Calculated properties

We ran PBEsol ΔSCF on r2SCAN+rVV10 geometries on a surface Zn atom (bonded to 3 O, and to C of the adsorbate; 0.3 Å above the adsorbate-free surface's top heavy atom) beside the adsorbed product of the step InMe3 → InMe2* + Me* on bare (101̄0) facet of hexagonal wurtzite ZnO (θ = 0.75 nm⁻²) (remark: its lab check passed, but had no case like this; the product may have lower forms) and found that its Zn 2p3/2 binding energy shift relative to the substrate peak is -0.22 eV.